Computed values

compound & method & remark & mean Bader partial charge of indium [e] & mean Bader partial charge of gallium [e] & mean Bader partial charge of zinc [e] & mean Bader partial charge of oxygen [e] \\
\hline
amorphous In-Ga-Zn-O (In:Ga:Zn = 2:1:2) & DFT-r2SCAN & a learned potential made the glass & 1.93 & 1.93 & 1.30 & -1.29 \\